Calculated properties

compound, space group, method, remark, net magnetization [μ_B/atom]
uranium arsenide, "R-3m, no. 166", r²SCAN, the magnetic order is undecided, 1.41
TlFeF3, Cmmm, r2SCAN+U, -, 0.00
MgSe4SiSr, "I-4, no. 82", PBE, -, 0.00
Co2Cs3Fe3O10, "C2, no. 5", r2SCAN+U, -, 0.00